Simulation summary

Task: estimate the MACE-MPA-0 (machine-learned potential) result for Sr2Pb2SiGe (space group Imma) (remark: without LO-TO splitting).
Answer: highest Γ-point phonon frequency 170 cm⁻¹

Task: estimate the PET-OMat-S (machine-learned potential) result for MgLi2SiS4 (space group I-42m) (remark: without LO-TO splitting).
Answer: highest Γ-point phonon frequency 511 cm⁻¹

Task: estimate the SevenNet-l3i5 (machine-learned potential) result for MgLuNi2P2 (space group P-3m1) (remark: without LO-TO splitting).
Answer: highest Γ-point phonon frequency 370 cm⁻¹

Task: estimate the PET-MAD-S 1.6 (machine-learned potential) result for Sn3Ge5Te8 (space group Cm) (remark: without LO-TO splitting).
Answer: highest Γ-point phonon frequency 171 cm⁻¹

Task: estimate the GGA-PBEsol result for CuPtNiGa (space group P4/nmm) (remark: without LO-TO splitting).
Answer: highest Γ-point phonon frequency 243 cm⁻¹

Q: What does GGA-PBEsol give for CaSb2O4 (space group I4/mmm) (remark: without LO-TO splitting)?
A: The highest Γ-point phonon frequency is 778 cm⁻¹.

Task: estimate the SevenNet-l3i5 (machine-learned potential) result for GdNbS4 (space group C2/c) (remark: without LO-TO splitting).
Answer: highest Γ-point phonon frequency 410 cm⁻¹

Task: estimate the SevenNet-l3i5 (machine-learned potential) result for Mn2AlInN (space group P4/mmm) (remark: without LO-TO splitting).
Answer: highest Γ-point phonon frequency 614 cm⁻¹